According to PBEsol, Lu3Zn4Si2 (P-62m) has an average volume per atom of 17.2 A^3/atom.